First-principles data

2H-WSe2 (P63/mmc) with P on 2.08% of the Se sites (6.7×10²⁰ cm⁻³), bulk layered crystal, periodic array of neutral dopants, at the undoped r2SCAN+rVV10 lattice, no spin-orbit coupling by HSE06 on r²SCAN+rVV10 geometries (remark: this method missed its lab check; the sampled k-points may miss some valleys) => optical effective mass of the holes 0.799 m_e, unscreened plasma energy 1.08 eV
C-doped AlP (F-43m, 3.8×10²⁰ cm⁻³, 1.56% of P sites substituted), neutral dopants in a periodic supercell, undoped r2SCAN lattice parameters, without SOC by r²SCAN (remark: the same calculation in HSE06 missed its lab check) => optical effective mass of the holes 0.639 m_e, unscreened plasma energy 0.906 eV
AlAs (F-43m) with Zn on 3.12% of the Al sites (6.8×10²⁰ cm⁻³), periodic array of neutral dopants, at the undoped r2SCAN lattice, no spin-orbit coupling by HSE06 on r²SCAN geometries (remark: this method missed its lab check) => optical effective mass of the holes 0.528 m_e, unscreened plasma energy 1.33 eV
AlP (space group F-43m) doped with Mg to 1.5×10²¹ cm⁻³ (6.25% substitution of Al), neutral dopants in a periodic supercell, undoped r2SCAN lattice parameters, without SOC by HSE06 on r²SCAN geometries (remark: this method missed its lab check) => optical effective mass of the holes 0.690 m_e, unscreened plasma energy 1.74 eV
AlSb (F-43m) with Mg on 1.56% of the Al sites (2.7×10²⁰ cm⁻³), periodic array of neutral dopants, at the undoped r2SCAN+rVV10 lattice, no spin-orbit coupling by r²SCAN (remark: the same calculation in HSE06 missed its lab check) => optical effective mass of the holes 0.422 m_e, unscreened plasma energy 0.935 eV